DFT results

R8 Ge (R-3), (11-20) surface, 7.5 Å film, hydrogen-capped by PET-OMAD-S (machine-learned potential) → surface energy relative to the bulk and H2 molecules 0.436 J/m²
Si (C2/m), (110) surface, 6.5 Å film, hydrogen-capped by DFT-LDA (remark: doubtful: it includes the strain energy of another functional's geometry) → surface energy relative to the bulk and H2 molecules -0.107 J/m²
3C-SiC (F-43m), (110) surface, 6.2 Å film, hydrogen-capped by GGA-PBE → surface energy relative to the bulk and H2 molecules -0.093 J/m²
wurtzite SiGe, (10$\bar{1}$0) surface plane, 16.9 Å film, hydrogen-capped by PET-MAD-S 1.6 (machine-learned potential) → surface energy relative to the bulk and H2 molecules 0.270 J/m²
orthorhombic SnGe (tin germanide) (No. 51), (001) surface plane, 6.2 Å film, hydrogen-capped by DFT-LDA → surface energy relative to the bulk and H2 molecules 0.514 J/m²